r2SCAN run on Hg2CdSe3 (space group Cc) finished: mass per unit volume = 7.10 g cm⁻³, E_compound − E_competing phases = 8 meV atom⁻¹, cohesive energy of the solid = 2.02 eV atom⁻¹